crystal  symmetry  case  functional  remark  result
NiAl2O4  I41/amd  Sn substituting for Ni, 1 in 4  HSE03  -  total magnetic moment per cell 4.094 μB; largest atomic spin magnetic moment 1.685 μB
Fe$_{2}$TiO$_{5}$  No. 15  -  PBEsol+DMFT  -  largest persistent d-electron local moment in the paramagnet 4.665 μB; largest equal-time local magnetic moment of any d shell 4.698 μB
CaAlAsO  No. 186  neutral aluminum self-interstitial, 32-atom simulation cell  B1WC  doubtful  total magnetic moment per cell 0.499 μB; largest atomic spin magnetic moment 0.023 μB
Pb$_{4}$SnS$_{5}$ (110)  No. 87  6.6-Å-thick slab  r2SCAN+rVV10  -  γ$_{surf}$ 0.45 J/m²
SrSn$_{4}$ (110)  No. 63  4.6-Å-thick slab  PBEsol  -  γ$_{surf}$ 0.55 J/m²
TaTi$_{2}$O$_{6}$  No. 162  -  PBEsol+SOC  -  magnetization M 0.06 Bohr magnetons per atom
GeGa$_{2}$O$_{4}$  No. 40  gallium-site cadmium, on 1 of 12 sublattice sites  HSE06  -  calculated largest energy gap near the Fermi level 2.076 eV; calculated energy separation between the highest filled and lowest empty states 1.966 eV; total magnetic moment per cell 1 μB; largest atomic spin magnetic moment 0.184 μB
NaGeSb (10-10)  No. 186  3.5-Å-thick slab  r2SCAN  -  IP 4.71 eV
BaSi$_{2}$ (10-11)  No. 191  11.6-Å-thick slab  PBEsol  doubtful  D(E) averaged from about 0.2 eV below to about 0.2 eV above E$_{F}$ 0.513 states/eV per atom
Ti3TaRu2  P4/mmm  neutral Ru-on-Ti antisite (8-fold site), 24-atom cell  r2SCAN+SOC  -  D(E) averaged from about 0.4 eV below to about 0.4 eV above E$_{F}$ 0.809 states/eV per atom
CsAgRuBrCl$_{5}$  No. 1  -  HSE06  doubtful: the cells may be in different spin or electronic states, so their differences needn't come from the stated change  calculated band gap 1.18 eV
theta-Al$_{2}$O$_{3}$  -  aluminum-site gold (6-fold site), on 1 of 12 sublattice sites  HSE06  -  calculated energy separation between the highest filled and lowest empty states 3.080 eV
LuRe$_{2}$ (10-10)  No. 194  4.6-Å-thick slab  r2SCAN  -  calculated band gap 0.00 eV
CdSnSe$_{2}$  No. 2  neutral antisite cadmium on the tin sublattice (site 2 of 2), 24-atom host supercell, chemical potentials taken from the elemental phases  GAM  -  defect formation enthalpy ΔH$_{f}$ -0.11 eV
Pd2AgSb  Fm-3m  (110) surface, 4.6 Å film  PBEsol  -  γ$_{surf}$ 0.91 J/m²
Cd$_{2}$Hg$_{2}$SSe$_{3}$  No. 6  sulfur-site bromine, on 1 of 4 sublattice sites  r2SCAN+SOC  doubtful: it includes the strain energy of another functional's geometry  substitution energy E$_{sub}$ 0.25 eV
TiNbAu  No. 129  neutral antisite gold on the titanium sublattice, 24-atom simulation cell  HSE06  -  D(E) averaged from about 0.4 eV below to about 0.4 eV above E$_{F}$ 0.684 states/eV per atom
Ti3In  I4/mmm  (100) surface, 8.0 Å film  PBEsol  -  work function Φ 4.08 eV
Ti$_{3}$GaC  No. 127  -  PBEsol  -  bulk modulus B 166 GPa
RhPt2Pd8  C2/m  -  r2SCAN  -  lattice parameter a 14.11 Å; b-axis length 3.895 Å; lattice parameter c 6.153 Å; density ρ 13.66 g/cm3; avg. NN distance r$_{NN}$ 2.737 Å; lattice angle β of the conventional cell 104.8 deg
Hf2TaSe6  C2/m  sheet, 2 layers  r2SCAN-L  doubtful  work function Φ 4.88 eV
Sc2Ir  Fd-3m  W substituting for Sc (6-fold site), 1 in 16  PBEsol  -  D(E) averaged from about 0.4 eV below to about 0.4 eV above E$_{F}$ 0.808 states/eV per atom
La$_{6}$In$_{2}$N (111)  No. 225  17.5-Å-thick slab  r2SCAN+SOC  -  γ$_{surf}$ 0.80 J/m²
HfNbTi$_{2}$O$_{8}$  No. 25  oxygen-site phosphorus (site 8 of 8), on 1 of 16 sublattice sites  HSE06  -  substitution energy E$_{sub}$ 5.48 eV
macedonite (PbTiO$_{3}$)  -  titanium-site vanadium, 25% V doping  PBEsol+SOC  -  total magnetic moment per cell 0.994 μB; largest atomic spin magnetic moment 0.889 μB; highest atom-resolved orbital moment m$_{L}$ in absolute value 0.043 μB
CaPb4Te5  I4/m  -  SG4  doubtful: it includes the strain energy of another functional's geometry  ΔE$_{f}$ -0.58 eV per atom
Ta6W5Ru  Immm  (001) surface, 20.3 Å film  r2SCAN  -  avg. NN distance r$_{NN}$ 2.754 Å; height difference between the highest and lowest nuclei in the film 18.08 Å; separation of the closest pair of atoms 2.705 Å
RbK2MoSe4  I-42m, No. 121  -  r2SCAN  -  density ρ 3.615 g/cm3; avg. NN distance r$_{NN}$ 2.724 Å; average distance from K to its 4 nearest neighbors 3.257 Å; average distance from Rb to its 4 nearest neighbors 3.392 Å
Ta2AlC MAX phase  P63/mmc  (11-20) surface, 4.6 Å film  r2SCAN  -  avg. NN distance r$_{NN}$ 2.268 Å; height difference between the highest and lowest nuclei in the film 3.048 Å; separation of the closest pair of atoms 2.053 Å
Co$_{6}$BSn$_{2}$  No. 225  -  rSCAN  doubtful: it includes the strain energy of another functional's geometry  ΔE$_{f}$ 0.08 eV per atom
AgCu$_{5}$Zn$_{4}$ (110)  No. 123  6.2-Å-thick slab  r2SCAN+rVV10  doubtful: the cells may differ in a second way, such as a distortion that only some of them made, so their differences needn't come from the stated change  work function Φ 4.74 eV
Sc2Ag  C2/m  -  r2SCAN  -  cell volume per atom 22.0 Å3/atom